DFT results

With GGA-PBEsol, we obtain for the (110) facet of CoAl₇ (P2/m) (12.1 Å film) a surface energy of 0.91 J m⁻².